First-principles data

| Crystal | Symmetry | Case | Theory | Remark | Net spin moment of the cell [μB] | Largest spin moment on one atom [μB] |
|---|---|---|---|---|---|---|
| ScHfTaO6 | P42nm | neutral Sc vacancy, 36-atom cell | DFT-PBEsol | doubtful: the moment doesn't fit the electron count, so bands are partly filled on this k-mesh | 1.732 | 0.475 |